BaZn2O3 (#36) by r2SCAN -> bulk modulus B_0 102 GPa